Simulation summary

Crystal; Symmetry; Case; Theory; Remark; Result
HgPF6Br; P1; sheet, 1L; HSE12+SOC; doubtful; valence band maximum below the vacuum level 11.27 eV
NiCo4(110) surface; I4/m; 3.9-Å-thick slab; PBEsol; -; computed band-gap energy 0.00 eV
Ru2SrGeAs(100) surface; I4mm; 4.2-Å-thick slab; HSE06; -; density of electronic states g(E) within roughly 0.2 eV on either side of the Fermi level 0.720 states/eV per atom
Ni3Nb2Si; R-3m; neutral V_Nb center, supercell size: 24 atoms; MS-B86bl; -; density of electronic states g(E) within roughly 0.4 eV on either side of the Fermi level 0.979 states/eV per atom
HgS; P42/mnm; (001) surface, 12.5 Å film; PBEsol; -; surface energy γ 0.29 J/m²
W2SeTe3; P2/m; sheet, 4 layers; rVV10; -; cleavage energy 0.49 J/m²
ZnLaAs2(100) surface; P4/nmm; 6.1-Å-thick slab; rev-vdW-DF2; -; density of electronic states g(E) within roughly 0.2 eV on either side of the Fermi level 0.375 states/eV per atom
Hf2AsP; P63/mmc; -; PBEsol; -; density of electronic states g(E) within roughly 0.4 eV on either side of the Fermi level 0.237 states/eV per atom
Ni5Pt(110) surface; P4/mmm; 7.3-Å-thick slab; PBEsol; -; work function 5.18 eV
AlGa5P5As; P3m1; Sn_P center (site 1 of 5), substituted fraction x = 1/15; r2SCAN+D3(BJ)-ATM; -; energy of substitution 2.28 eV
Cu2NiLa(110) surface; P-1; 12.1-Å-thick slab; r2SCAN; -; work function 3.04 eV
Mg3Sc4Hf; P4/mmm; -; HSE06; -; computed band-gap energy 0.00 eV
AlGa3SiO8; Cm; F_O center (site 2 of 8), substituted fraction x = 1/16; PBEsol; -; energy of substitution 1.59 eV
monoclinic FeAsO4; -; -; PBEsol; not the ground state; magnetic moment per atom 0.83 μ_B/atom
hexagonal GaYO3; P6_3cm; Cu_Ga center, substituted fraction x = 1/6; DD-r2SCANH; -; computed occupied-unoccupied gap 3.232 eV
TaTlF6(11-20) surface; R-3m; 11.6-Å-thick slab; HSE06; -; CBM depth below vacuum 3.31 eV
Zn5Rh5Sr2; Pmmm; neutral V_Rh center (next to 3 Rh and 5 Zn), supercell size: 24 atoms; optB88-vdW; -; density of electronic states g(E) within roughly 0.4 eV on either side of the Fermi level 0.587 states/eV per atom
TiWSiGe3(100) surface; C2; 4.2-Å-thick slab; PBEsol; -; work function 4.64 eV
ZnAgPSO3; P1; -; HSE06; -; computed band-gap energy 3.38 eV
BiNiLa; F-43m; neutral V_Bi center, supercell size: 24 atoms; HSE06; -; computed occupied-unoccupied gap 0.000 eV
TiRhAs; P31m; -; vdW-DF-cx; -; density of electronic states g(E) within roughly 0.4 eV on either side of the Fermi level 0.749 states/eV per atom
TaHf2S3Te3; Cm; sheet, 1L; LDA; -; density of electronic states g(E) within roughly 0.2 eV on either side of the Fermi level 0.406 states/eV per atom
double perovskite UMgBa2O6; -; N_O center, substituted fraction x = 1/18; vdW-DF2; doubtful: it includes the strain energy of another functional's geometry; energy of substitution 5.69 eV
Al4InN5(100) surface; I-4; 7.1-Å-thick slab; PBEsol; -; valence band maximum below the vacuum level 5.80 eV
Y2GeO5; C2/c; Co_Ge center, substituted fraction x = 1/4; LDA; -; "computed largest eigenvalue gap in the neighborhood of the Fermi level 1.543 eV; computed occupied-unoccupied gap 0.854 eV"
Zr2VCN2; P3m1; -; vdW-DF-cx; -; density of electronic states g(E) within roughly 0.4 eV on either side of the Fermi level 0.429 states/eV per atom
AlSrSiH(11-20) surface; P3m1; 12.6-Å-thick slab; HSEsol; -; computed minimum vertical band gap 1.520 eV
H3CdSI3; P1; sheet, 1L; rVV10; doubtful; valence band maximum below the vacuum level 5.88 eV
Ga3Co2Sr; Cmcm; -; r2SCAN; -; "lattice parameter along the a axis 10.11 Å; b-axis length 7.613 Å; length of lattice vector c 5.231 Å"
Sn2Pb3SeTe4(110) surface; I4/mmm; 6.3-Å-thick slab; optB88-vdW; -; surface energy γ 0.25 J/m²
In2PdZr(001) surface; Cmcm; 10.4-Å-thick slab; HSE06; -; work function 4.10 eV
AlGa3InP5; Imm2; -; PET-MAD-S 1.6 (machine-learned potential); without LO-TO splitting; maximum zone-center phonon frequency (no LO-TO splitting) 450 cm⁻¹